Simulation summary

At the r2SCAN + harmonic transition-state theory level, a Si dangling bond (backed by three Si, a centre of the Pb family) near the interface of HfO$_2$/SiO$_2$ stack on Si(110) (0.9 Å into the Si from interface 1, the upper (110) face of Si against SiO2, total charge 0, reaction: Si• + H2 → Si-H + H) (remark: one path at one site in one model; the released atom ends up bonded, not free; only H's modes are counted; no tunnelling; the same calculation in HSE06 missed its lab check) shows a k$_f$,H/k$_f$,D at 125 °C of 4.8, a k$_f$,H/k$_f$,D at 400 °C of 2.9, a factor by which the reverse reaction is faster with hydrogen than with deuterium at 125 °C of 3.7 and a factor by which the reverse reaction is faster with hydrogen than with deuterium at 400 °C of 2.1.